DFT results

rigid-ion Morse (force field) gives Ba2ZrSnO6 in Fm-3m (pressurized to 8 GPa) a H − H(P4/mmm) of -1.92 meV atom⁻¹.